Simulation summary

r²SCAN run on Mo2Al (P-3m1) finished: mean density of states in a window of roughly ±0.2 eV centred on EF = 0.464 states/eV per atom, avg. Fermi velocity vF = 6.215 10⁵ m/s, direction-averaged Drude plasma frequency = 5.954 eV, unscreened plasma energy in the basal plane = 6.290 eV, intraband plasma energy for polarisation parallel to the c axis = 5.216 eV, direction-averaged resistivity scaling figure of merit (ρ0λ) = 9.891 10⁻¹⁶ Ω m²
WC run on PtGe2 (#58) finished: mean density of states in a window of roughly ±0.2 eV centred on EF = 0.365 states/eV per atom
AM05 run on CdAg (#123) finished: mean density of states in a window of roughly ±0.2 eV centred on EF = 0.257 states/eV per atom, avg. Fermi velocity vF = 15.05 10⁵ m/s, direction-averaged Drude plasma frequency = 9.150 eV, unscreened plasma energy in the basal plane = 9.118 eV, intraband plasma energy for polarisation parallel to the c axis = 9.214 eV, direction-averaged resistivity scaling figure of merit (ρ0λ) = 8.806 10⁻¹⁶ Ω m²
HSEsol run on NbPt4 (I4/m) finished: mean density of states in a window of roughly ±0.2 eV centred on EF = 0.697 states/eV per atom
HSE run on WRuCoNi (Pmmm), +2% biaxial strain in the (001) plane finished: mean density of states in a window of roughly ±0.2 eV centred on EF = 0.440 states/eV per atom, spin polarization P close to the Fermi level = 22.10 %, maximum local spin moment = 2.007 Bohr magnetons, ΔE vs. the undeformed cell = 10.18 meV atom⁻¹, mean in-plane stress σ∥ (positive = tensile) = 6.118 GPa
GGA-PBEsol run on Zn2IrMg (#123) finished: mean density of states in a window of roughly ±0.2 eV centred on EF = 0.409 states/eV per atom, avg. Fermi velocity vF = 6.629 10⁵ m/s, Hill-averaged shear modulus GH = 55.86 GPa, modulus of elasticity (Hill average) = 147.2 GPa, elastic stiffness coefficient c11 = 177.6 GPa, elastic stiffness coefficient c12 = 111.6 GPa
optB88-vdW run on SnSi3Ge4 (P3m1), at 1 GPa finished: mean density of states in a window of roughly ±0.2 eV centred on EF = 0.111 states/eV per atom
r2SCAN+SOC run on Ti3TaC2 (#6) finished: mean density of states in a window of roughly ±0.2 eV centred on EF = 0.691 states/eV per atom
LDA run on Li2PdIn (F-43m) finished: mean density of states in a window of roughly ±0.2 eV centred on EF = 0.358 states/eV per atom, avg. Fermi velocity vF = 9.058 10⁵ m/s
vdW-DF-cx run on ordered Hf0.5Ti0.5MoN (#6) finished: mean density of states in a window of roughly ±0.2 eV centred on EF = 0.454 states/eV per atom
GGA-PBEsol run on Sb2Al3As5 (#119), 3 GPa finished: mean density of states in a window of roughly ±0.2 eV centred on EF = 0.170 states/eV per atom
r²SCAN run on full-Heusler SnCo2Mn, biaxially strained by +3% in the (001) plane finished: mean density of states in a window of roughly ±0.2 eV centred on EF = 0.534 states/eV per atom, avg. Fermi velocity vF = 4.227 10⁵ m/s, spin polarization P close to the Fermi level = -3.51 %, maximum local spin moment = 3.526 Bohr magnetons, ΔE vs. the undeformed cell = 16.95 meV atom⁻¹, mean in-plane stress σ∥ (positive = tensile) = 6.831 GPa [lab value: unstrained SnCo2Mn (L2_1, Fm-3m): ordered moment 4 μB (for Mn)]
mBEEF run on Rh3BaB2 (#191), biaxially strained by +2% in the (0001) plane finished: mean density of states in a window of roughly ±0.2 eV centred on EF = 0.273 states/eV per atom, ΔE vs. the undeformed cell = 12.37 meV atom⁻¹, mean in-plane stress σ∥ (positive = tensile) = 7.472 GPa
HSE run on CdUNAs (#166) finished: mean density of states in a window of roughly ±0.2 eV centred on EF = 0.241 states/eV per atom, spin polarization P close to the Fermi level = 58.82 %, maximum local spin moment = 1.014 Bohr magnetons
HSE run on rhombohedral perovskite CuLaO3 finished: mean density of states in a window of roughly ±0.2 eV centred on EF = 0.193 states/eV per atom
GGA-PBEsol run on Sn2Ag (#225), biaxially strained by -1.6% in the (111) plane finished: mean density of states in a window of roughly ±0.2 eV centred on EF = 0.476 states/eV per atom, mean in-plane stress σ∥ (positive = tensile) = 0.312 GPa
LDA run on SrAgPt2Sn (I-4m2) finished: mean density of states in a window of roughly ±0.2 eV centred on EF = 0.435 states/eV per atom
LDA run on ordered Sn0.25Si0.75 (#51), -1% [001] uniaxial strain finished: mean density of states in a window of roughly ±0.2 eV centred on EF = 0.108 states/eV per atom
r2SCAN+SOC run on Pd7Ti (#225), (001) biaxial strain, ε∥ = +3%, ε⊥ = 0 finished: mean density of states in a window of roughly ±0.2 eV centred on EF = 1.024 states/eV per atom, ΔE vs. the undeformed cell = 30.38 meV atom⁻¹, mean in-plane stress σ∥ (positive = tensile) = 10.08 GPa
optB88-vdW run on Ru5W (#189) finished: mean density of states in a window of roughly ±0.2 eV centred on EF = 0.811 states/eV per atom
MS1 run on YZrIn (P63/mmc), on the lattice of ScZrIn finished: mean density of states in a window of roughly ±0.2 eV centred on EF = 1.266 states/eV per atom
LDA run on ordered Ta0.5Nb1.5Ni (#42) finished: mean density of states in a window of roughly ±0.2 eV centred on EF = 1.176 states/eV per atom
r²SCAN run on ZrCd3 (#123) finished: mean density of states in a window of roughly ±0.2 eV centred on EF = 0.440 states/eV per atom, avg. Fermi velocity vF = 6.848 10⁵ m/s, direction-averaged Drude plasma frequency = 5.468 eV, unscreened plasma energy in the basal plane = 5.818 eV, intraband plasma energy for polarisation parallel to the c axis = 4.690 eV, direction-averaged resistivity scaling figure of merit (ρ0λ) = 12.59 10⁻¹⁶ Ω m²
LDA run on GaPd3 (#221) finished: mean density of states in a window of roughly ±0.2 eV centred on EF = 0.874 states/eV per atom, avg. Fermi velocity vF = 3.346 10⁵ m/s
r2SCAN+D3(BJ)-ATM run on AlGaZnRu (#216) finished: mean density of states in a window of roughly ±0.2 eV centred on EF = 0.470 states/eV per atom, avg. Fermi velocity vF = 6.188 10⁵ m/s
r²SCAN run on MoP2 (#36), [001]–[010] shear strain: +4.5% finished: mean density of states in a window of roughly ±0.2 eV centred on EF = 0.163 states/eV per atom, direction-averaged Drude plasma frequency = 2.143 eV, direction-averaged resistivity scaling figure of merit (ρ0λ) = 45.81 10⁻¹⁶ Ω m², ΔE vs. the undeformed cell = 14.56 meV atom⁻¹, shearing stress = 6.997 GPa
LDA run on Zn3Au2Rh (#123), keeping the RhNi2Zn3 lattice finished: mean density of states in a window of roughly ±0.2 eV centred on EF = 0.287 states/eV per atom
LDA run on MoHf2Zr (#123) finished: mean density of states in a window of roughly ±0.2 eV centred on EF = 1.428 states/eV per atom, avg. Fermi velocity vF = 3.738 10⁵ m/s
MGGAC run on Mo4Hf (#166) finished: mean density of states in a window of roughly ±0.2 eV centred on EF = 0.480 states/eV per atom
LDA run on ordered AlTe0.5S0.5 (#160), keeping the Ga2TeS lattice finished: mean density of states in a window of roughly ±0.2 eV centred on EF = 0.267 states/eV per atom, avg. Fermi velocity vF = 6.515 10⁵ m/s
vdW-DF3-opt1 run on ZnNiPdCa2 (#44) finished: mean density of states in a window of roughly ±0.2 eV centred on EF = 0.460 states/eV per atom
LDA run on AlW2Mo3 (#123) finished: mean density of states in a window of roughly ±0.2 eV centred on EF = 0.973 states/eV per atom